AgBiMg in P4/nmm; DFT-LDA (remark: doubtful: it includes the strain energy of another functional's geometry); ΔE_f -0.14 eV atom⁻¹
AgBeCl4Cu in I-4; DFT (r2SCAN); ΔE_f -1.03 eV atom⁻¹
Ag3Al8Au4Pt in P1; DFT (PBEsol); ΔE_f -0.37 eV atom⁻¹
As3Cs2Mg2P3Zn6 in C2; r2SCAN-L (remark: doubtful: it includes the strain energy of another functional's geometry); ΔE_f -0.49 eV atom⁻¹
TlSe-type InKS2; PET-OMAD-S (machine-learned potential); ΔE_f -0.94 eV atom⁻¹
C2CrMo2N4Nb3 in Cm; DFT (PBEsol); ΔE_f -0.63 eV atom⁻¹
ordered Hf0.25Ti0.75O2 in Immm; hybrid DFT (HSE06); ΔE_f -3.27 eV atom⁻¹
Al2Au4CaSr in C2/m; DFT-LDA (remark: doubtful: it includes the strain energy of another functional's geometry); ΔE_f -0.65 eV atom⁻¹
C4Cr4Mo2NbZr in I4mm; DFT (PBEsol); ΔE_f -0.23 eV atom⁻¹
Ir5TaW4 in P4/mmm; r2SCAN-L (remark: doubtful: it includes the strain energy of another functional's geometry); ΔE_f -0.32 eV atom⁻¹
Mg4Hf3ZrCu3AgIn4 in R3m; DFT (r2SCAN); ΔE_f -0.08 eV atom⁻¹
CuPt14Ta in P4/mmm; r2SCAN+SOC; ΔE_f -0.23 eV atom⁻¹
Pt3Te2 in R32; r2SCAN+SOC (remark: doubtful: it includes the strain energy of another functional's geometry); ΔE_f -0.20 eV atom⁻¹
CdS3Te2Zn4 in Imm2; DFT (PBEsol); ΔE_f -0.57 eV atom⁻¹
LaYNb2O8 in I-4; DFT (r2SCAN); ΔE_f -3.49 eV atom⁻¹
MnNi3Sn8 in P422; DFT (r2SCAN); ΔE_f -0.01 eV atom⁻¹
AuPd2Sn4 in R-3m; hybrid DFT (HSE06) (remark: doubtful: it includes the strain energy of another functional's geometry); ΔE_f -0.42 eV atom⁻¹
BaAu2GeTe4 in I222; hybrid DFT (HSE06); ΔE_f -0.62 eV atom⁻¹
AuAl in P4/nmm; r2SCAN+D4; ΔE_f -0.38 eV atom⁻¹ [experiment: AuAl (phase not stated): formation enthalpy -77.4 kJ/mol (assumed ordered)]
P2SbSn4 in R-3m; r2SCAN+SOC (remark: doubtful: it includes the strain energy of another functional's geometry); ΔE_f 0.05 eV atom⁻¹
GaYb in Pm-3m; PET-OMat-S (machine-learned potential); ΔE_f -0.58 eV atom⁻¹
Al7Co2Fe2 in C2/m; DFT (r2SCAN); ΔE_f -0.31 eV atom⁻¹
Ag5Mg4Zr in P4/mmm; hybrid DFT (HSE06) (remark: doubtful: it includes the strain energy of another functional's geometry); ΔE_f -0.17 eV atom⁻¹
Ag2BaS2Se2V in C2; AM05 (remark: doubtful: it includes the strain energy of another functional's geometry); ΔE_f -0.81 eV atom⁻¹